Simulation summary

HfFeGa5 (space group P4/mmm) by GGA-PBEsol → density of electronic states g(E) within roughly 0.4 eV on either side of the Fermi level 0.398 states/eV per atom
LaCa₂Se₃ (space group P3̄m1), neutral lanthanum-on-calcium antisite, supercell of 24 atoms by SOGGA → density of electronic states g(E) within roughly 0.4 eV on either side of the Fermi level 0.314 states/eV per atom